Computed values

Sc2PAs(11-20) slab (space group R-3m), film thickness 7.5 Å by SCAN+rVV10 (remark: doubtful: it includes the strain energy of another functional's geometry) → surface energy 1.66 J m⁻²
Ti2Ni2Sn (space group P42/mnm), (100) surface, 10.1 Å film by PBEsol → surface energy 2.14 J m⁻²
GaCuNiRh(110) slab (space group F-43m), film thickness 10.2 Å by MACE-MPA-0 (machine-learned potential) → surface energy 1.51 J m⁻²
L12 MnNi3 (space group Pm-3m), (311) surface, 4.2 Å film by HISS (remark: doubtful: it includes the strain energy of another functional's geometry) → surface energy 1.84 J m⁻²
AlIn4Mg5(101) slab (space group P4/mmm), film thickness 9.4 Å by MS-PBEl (remark: doubtful: it includes the strain energy of another functional's geometry) → surface energy 0.71 J m⁻²
Zn4Cu5Ag(110) slab (space group P4/mmm), film thickness 6.2 Å by PET-OMAD-S (machine-learned potential) (remark: doubtful: the cells may differ in a second way, such as a distortion that only some of them made, so their differences needn't come from the stated change) → surface energy 1.30 J m⁻²
NbRuO4(100) slab (space group P-421m), film thickness 7.2 Å by HSE06 → surface energy 1.28 J m⁻²
ZnRh5Mg4(110) slab (space group P4/mmm), film thickness 6.5 Å by HSE06 (remark: doubtful: it includes the strain energy of another functional's geometry) → surface energy 1.74 J m⁻²
Mn2BaGe2(101) slab (space group I4/mmm), film thickness 3.8 Å by r2SCAN (remark: doubtful: it includes the strain energy of another functional's geometry) → surface energy 0.94 J m⁻²
Ni5Pt4(110) slab (space group C2/m), film thickness 6.7 Å by HSE06 (remark: doubtful: it includes the strain energy of another functional's geometry) → surface energy 1.73 J m⁻²
CsCl-type CdLu(110) slab (space group Pm-3m), film thickness 12.8 Å by r2SCAN → surface energy 1.16 J m⁻²
Sr5N2S2 (space group C2/m), (110) surface, 13.4 Å film by LDA (remark: doubtful: it includes the strain energy of another functional's geometry) → surface energy 0.74 J m⁻²
HgCaSrP2(010) slab (space group Cmc21), film thickness 8.3 Å by vdW-DF-C09 (remark: doubtful: it includes the strain energy of another functional's geometry) → surface energy 1.04 J m⁻²
RhSrKH6(110) slab (space group F-43m), film thickness 8.1 Å by r2SCAN → surface energy 0.46 J m⁻²
VInO4-V(001) slab, film thickness 4.9 Å by MACE-MPA-0 (machine-learned potential) → surface energy 0.58 J m⁻²
Au3GaSn (space group P21/m), (001) surface, 8.6 Å film by PBEsol → surface energy 0.74 J m⁻²
Sn3O4(100) slab (space group Pbam), film thickness 18.2 Å by PET-OMAD-S (machine-learned potential) → surface energy 0.28 J m⁻²
V3Ti(100) slab (space group P4/nmm), film thickness 8.9 Å by BEEF-vdW (remark: doubtful: it includes the strain energy of another functional's geometry) → surface energy 2.25 J m⁻²
MoWSiGe3(010) slab (space group Cm), film thickness 9.8 Å by vdW-DF3-opt2 (remark: doubtful: it includes the strain energy of another functional's geometry) → surface energy 2.33 J m⁻²
Zr3C(11-20) slab (space group R-3m), film thickness 9.7 Å by r2SCAN → surface energy 2.11 J m⁻²
Ti2IrSi2 (space group P4/mbm), (100) surface, 12.2 Å film by HISS (remark: doubtful: it includes the strain energy of another functional's geometry) → surface energy 2.55 J m⁻²
NiMoTi2(110) slab (space group P4/mmm), film thickness 8.7 Å by LDA (remark: doubtful: it includes the strain energy of another functional's geometry) → surface energy 2.42 J m⁻²
GaInAsSb(110) slab (space group P2221), film thickness 13.0 Å by r2SCAN+rVV10+SOC (remark: doubtful: it includes the strain energy of another functional's geometry) → surface energy 0.60 J m⁻²
MoNbSi(001) slab (space group Pnma), film thickness 16.1 Å by SCAN+rVV10 (remark: doubtful: it includes the strain energy of another functional's geometry) → surface energy 2.79 J m⁻²